Computed values

a-InGaO (In:Ga = 1:2), O atom (neighbours Ga at 1.85 Å (which has 5 O), Ga at 1.85 Å (4 O), Ga at 1.98 Å (5 O)), defect-free quenched configuration #2, spectral broadening 1 eV, measured ZnO peak used as the energy calibration standard
functional: LAK with a full core hole on r2SCAN geometries
remark: not checked against measurements; a learned potential made the glass
O K-edge absorption cross section at the 1st of 4 peaks: 1.20 Mb
O K-edge XAS peak cross-section (peak 2 of 4): 0.98 Mb
peak absorption cross section σ_peak at the oxygen K edge (3rd peak out of 4): 0.63 Mb
O K-edge XAS intensity at the top of peak 4 of 4 (as a cross section): 0.33 Mb

Si(100)-(2×1), with one H on each dimer atom, etch step F2(g) → F (on a further Si) + F (on its neighbour Si), with the surface's Si-Si and Si-Si parted, and Si-Si formed (the first reaction of F2 near the Si-Si back bond of (*Si)2(*SiH)SiH), 1.18 nm² cell
functional: r2SCAN+rVV10
remark: this method missed its lab check on barriers; another bond may react more easily; no saddle was found
transition-state energy relative to the initial state of the path: 0.00 eV

gas-phase dissociative electron attachment e⁻ + ZnHPh → ZnPh⁻ + H
functional: CCSD(T)//ωB97X-D3(BJ)
remark: not checked against measurements
thermochemical threshold at 0 K: 2.20 eV

gaseous SiPh, name: phenylsilicon
functional: binary-encounter-Bethe (BEB) theory on G0W0 levels//ωB97X-D3(BJ)
remark: not checked against measurements
electron-impact total ionization cross section (TICS) at 8 eV: 0.244 Å²
electron-impact total ionization cross section (TICS) at 10 eV: 0.949 Å²
electron-impact total ionization cross section (TICS) at 12 eV: 2.33 Å²
electron-impact total ionization cross section (TICS) at 15 eV: 4.59 Å²
electron-impact total ionization cross section (TICS) at 20 eV: 8.53 Å²
electron-impact total ionization cross section (TICS) at 30 eV: 13.9 Å²

α-quartz germanium dioxide, Si–Hf defect pair (Si_Ge–Hf_Ge), charge +1, spin 1/2, about C1 symmetry, nucleus: Si with 4 O at 1.59 to 1.69 Å, part of the defect, 1.69 Å from the atom with the most spin
functional: PBEsol on HSE06 geometries
remark: HSE06, which gave the structure, may spread the hole too far; the isotropic part lacks core polarization
²⁹Si a_iso: 18.7 MHz
anisotropic part b of the silicon-29 hyperfine interaction (where A∥ = a + 2b): 0.21 MHz

equiatomic iron-cobalt (Pm-3m), [111] tensile deformation with full transverse and shear relaxation
functional: DFT-PBEsol
total magnetisation of a 2-atom cell strained 12.5% in tension: 4.56 Bohr magnetons
total magnetisation of a 2-atom cell strained 15% in tension: 4.58 Bohr magnetons
total magnetisation of a 2-atom cell strained 17.5% in tension: 4.59 Bohr magnetons

Σ9 (221)[1-10] symmetric tilt GB in fcc Cu with substitutional Pb, GB coverage of one Pb atom per 0.39 nm², uniaxial strain along the GB normal at 0 K with no lateral strain, 80-site bicrystal supercell, shortest dimension 5.1 Å, 12 Å between GBs, zero strain at the solute-free bicrystal length, positive in tension
functional: DFT (r2SCAN)
remark: a rearranged structure's, as it has already given way in part
stress along the loading direction at 6% strain: 3.9 GPa
stress along the loading direction at 9% strain: 7.7 GPa
stress along the loading direction at 12% strain: 10.7 GPa
stress along the loading direction at 13.5% strain: 11.0 GPa
stress along the loading direction at 14.25% strain: 11.6 GPa
stress along the loading direction at 15% strain: 9.8 GPa

bare α-Al2O3(0001), reaction Ta(NtBu)(NEt2)3 → Ta(NtBu)(NEt2)2* + NEt2* (dissociative adsorption), 1.37 nm² cell
functional: r2SCAN+rVV10
E_HOMO (slab, vs. vacuum, before reaction): -6.70 eV
vacuum-referenced LUMO level of the slab prior to the reaction: -1.34 eV
transition-state shift in the cell's outward dipole with respect to the surface before the reaction step: 0.38 e Å

the reaction Ir(acac)3* → Ir(acac)2* + acac* on Ir(111) precovered with 3.1 C2H5 per nm², 1.61 nm² cell, acac: acetylacetonate
functional: r2SCAN+rVV10//rev-vdW-DF2
remark: the same calculation in rev-vdW-DF2 missed its lab check on clean surfaces' barriers; the clean surface was searched harder than the layer; DFT didn't follow the whole path; the clean surface's value is doubtful
transition-state destabilisation relative to the clean surface, both energies referenced to the gas (positive = less stable): 0.97 eV

a-InGaO (In:Ga = 3:1), 18 Ga atoms, pristine, quenched model 8
functional: HSE06 on r2SCAN geometries
remark: such values missed their lab check; a learned potential made the glass
absolute gallium-71 quadrupolar coupling C_Q averaged over all gallium atoms: 18.9 MHz
average absolute nuclear quadrupole coupling constant (C_Q) of ⁷¹Ga for the 8 sites with 4-fold oxygen coordination: 21.5 MHz
average absolute nuclear quadrupole coupling constant (C_Q) of ⁷¹Ga for the 9 sites with 5-fold oxygen coordination: 16.5 MHz

[Zn(C5H7O2)2(H2O)2] in water, octahedral, singlet, ligand bound by 4 carbonyl O; ligand, in any protonation state: acetylacetonate
functional: B3LYP-D4/C-PCM with 12 explicit outer waters
mean bond length from Zn to the ligand's carbonyl O: 2.088 angstrom
mean Zn–O(H2O) bond length: 2.155 angstrom
no. of H-bonds donated to outer H₂O: 4
hydrogen-bond number NHB (donor: outer waters, acceptor: solute): 6

(100)-oriented Si0.5Ge0.5 (2×1 reconstruction, starting termination of one H per dimer atom, subsequent HF uptake of 4.9 nm⁻²), recoil ejection of GeH2SiF3 from the surface, center-of-mass impulse on GeH2SiF3 along the outward normal, with its Ge atom 1.66 Å below the highest atom and 1 Ge-Si bond to the substrate, cell area 1.22 nm², T = 0 K
functional: DFT (r2SCAN)
remark: not checked against measurements
frozen-fragment dissociation energy for loss of neutral GeH2SiF3: 2.81 eV